First-principles data

Within DFT-r2SCAN, tetragonal Be1 Cd1 O2 (I-42d) (300 K) is found to have a frequency below which heat is carried in 100 nm grains (50%) of 90 cm-1 and a frequency below which heat is carried in 100 nm grains (90%) of 435 cm-1. Within r2SCAN+U, La2CoCrO6 (R-3) (at 600 K) is found to have a frequency below which heat is carried in 100 nm grains (50%) of 102 cm-1 and a frequency below which heat is carried in 100 nm grains (90%) of 382 cm-1. trigonal Eu1 Li2 O4 Si1 (P3121) (300 K) was studied in DFT-r2SCAN, where its frequency below which heat is carried in 100 nm grains (50%) equals 61 cm-1 and its frequency below which heat is carried in 100 nm grains (90%) equals 231 cm-1. tetragonal Cu1 Ga1 Te4 Zn2 (I-42m) (600 K) was studied in r2SCAN+rVV10, where its frequency below which heat is carried in 100 nm grains (50%) equals 45 cm-1 and its frequency below which heat is carried in 100 nm grains (90%) equals 92 cm-1. Within DFT-r2SCAN, γ-Li3VO4 (600 K) is found to have a frequency below which heat is carried in 100 nm grains (50%) of 87 cm-1 and a frequency below which heat is carried in 100 nm grains (90%) of 231 cm-1. monoclinic O8 P2 Sn1 Sr1 (C2/c) (600 K) was studied in DFT-r2SCAN, where its frequency below which heat is carried in 100 nm grains (50%) equals 63 cm-1 and its frequency below which heat is carried in 100 nm grains (90%) equals 420 cm-1. Within r2SCAN+U, rhombohedral Ba2 Mn1 O6 Ti1 (R-3m) (300 K) is found to have a frequency below which heat is carried in 100 nm grains (50%) of 74 cm-1 and a frequency below which heat is carried in 100 nm grains (90%) of 313 cm-1. MgHfN2 (Pnma) (at 600 K) was studied in DFT-r2SCAN, where its frequency below which heat is carried in 100 nm grains (50%) equals 86 cm-1 and its frequency below which heat is carried in 100 nm grains (90%) equals 265 cm-1. Within r2SCAN+U, monoclinic Ca2 O8 V3 (C2/m) (300 K) is found to have a frequency below which heat is carried in 100 nm grains (50%) of 89 cm-1 and a frequency below which heat is carried in 100 nm grains (90%) of 243 cm-1. triclinic Cu1 Dy2 O14 S2 Te2 (P-1) (600 K) was studied in DFT-r2SCAN, where its frequency below which heat is carried in 100 nm grains (50%) equals 49 cm-1 and its frequency below which heat is carried in 100 nm grains (90%) equals 408 cm-1. Within DFT-r2SCAN, trigonal B2 Be2 Ca1 F1 K1 O6 (P-31c) (600 K) is found to have a frequency below which heat is carried in 100 nm grains (50%) of 120 cm-1 and a frequency below which heat is carried in 100 nm grains (90%) of 657 cm-1. Within r2SCAN+rVV10, GaAlSbAs (R3m) (at 600 K) is found to have a frequency below which heat is carried in 100 nm grains (50%) of 67 cm-1 and a frequency below which heat is carried in 100 nm grains (90%) of 113 cm-1. half-Heusler TiNiGe (F-43m) (at 600 K) was studied in DFT-r2SCAN, where its frequency below which heat is carried in 100 nm grains (50%) equals 130 cm-1 and its frequency below which heat is carried in 100 nm grains (90%) equals 227 cm-1. Within r2SCAN+rVV10, rhombohedral In4 Mg1 Mn1 Se8 (R3m) (300 K) is found to have a frequency below which heat is carried in 100 nm grains (50%) of 35 cm-1 and a frequency below which heat is carried in 100 nm grains (90%) of 95 cm-1. Within r2SCAN+rVV10, SrAgBiSe3 (P21/m) (at 300 K) is found to have a frequency below which heat is carried in 100 nm grains (50%) of 30 cm-1 and a frequency below which heat is carried in 100 nm grains (90%) of 110 cm-1. Within DFT-r2SCAN, orthorhombic Ga1 Nd3 O6 (Cmc21) (600 K) is found to have a frequency below which heat is carried in 100 nm grains (50%) of 56 cm-1 and a frequency below which heat is carried in 100 nm grains (90%) of 181 cm-1.